MACE-MPA-0 (machine-learned potential) predicts that KCa2InBr6 (space group R3) has an E_form of -1.87 eV per atom.

DFT-HSE06 gives Ti3Ag (space group P4/mmm) an E_form of 0.01 eV per atom.